cubic Cs4SiTe4 (P-43n, no. 218) | r²SCAN | formation enthalpy: -1.06 eV per atom
triclinic Cs36CrAg17Bi18 (P-1, no. 2) | r²SCAN | formation enthalpy: -0.41 eV per atom
triclinic Hf2SnO5 (P-1, no. 2) | r2SCAN+rVV10 | formation enthalpy: -3.09 eV per atom
NaGaSn7 (R3m) | r2SCAN+rVV10 | formation enthalpy: -0.05 eV per atom
NaSnAs (P63mc) | r²SCAN | formation enthalpy: -0.42 eV per atom
Sr2N2Se (I41/amd) | r²SCAN | formation enthalpy: -1.31 eV per atom
orthorhombic PdGeAs2 (Pbcn, no. 60) | r2SCAN+rVV10 | formation enthalpy: -0.23 eV per atom
cubic CdMn3O4 (P-43m, no. 215) | r2SCAN+U | formation enthalpy: -1.77 eV per atom
Cu20Be6Si (Fm-3m) | r²SCAN | formation enthalpy: 0.00 eV per atom
RuO2(NO2)(NO3) (P-1) | r2SCAN+rVV10 | formation enthalpy: -0.37 eV per atom
monoclinic NiHfSe4 (P2/m, no. 10) | r2SCAN+rVV10 | formation enthalpy: -0.80 eV per atom
tetragonal Mn2(CN2)N (P-4m2, no. 115) | r2SCAN+rVV10 | formation enthalpy: -0.31 eV per atom
ramsdellite titania | r²SCAN | formation enthalpy: -3.27 eV per atom [measured: TiO2 (phase not stated): formation enthalpy = -939.7 kJ/mol (298.15 K)]
tetragonal Mn4Te5 (I4/m, no. 87) | r²SCAN | formation enthalpy: -0.47 eV per atom
cubic BaSbO3 (Fm-3m, no. 225) | r2SCANh | formation enthalpy: -2.19 eV per atom
hexagonal Au2MoS4 (P6_3/mmc, no. 194) | r2SCAN+rVV10 | formation enthalpy: -0.20 eV per atom
Sc2MnNi2Ga (P-3m1) | r²SCAN | formation enthalpy: -0.47 eV per atom
Re3OsN (P-6m2) | r²SCAN | formation enthalpy: -0.07 eV per atom
Cu3O2 (I41/amd) | r2SCAN+U | formation enthalpy: -0.58 eV per atom
orthorhombic Cs2Cm2O5 (Pbam, no. 55) | r²SCAN | formation enthalpy: -2.41 eV per atom
orthorhombic Ti2MoN4 (Pmma, no. 51) | r²SCAN | formation enthalpy: -1.26 eV per atom
monoclinic Be3CrMo2N6 (Cm, no. 8) | r²SCAN | formation enthalpy: -0.85 eV per atom
MgMnNi4 (F-43m) | r²SCAN | formation enthalpy: -0.16 eV per atom
hexagonal FeIr (P6_3/mmc, no. 194) | r²SCAN | formation enthalpy: -0.12 eV per atom